We ran PBEsol+DMFT on BaCaNi in P21/m (-2% uniaxial strain along [100]) and found that its highest long-lived on-site d-electron moment in the paramagnetic (PM) phase is 0.076 μB, its maximum instantaneous local moment of a d shell is 0.880 μB and its quasiparticle mass enhancement is 1.136.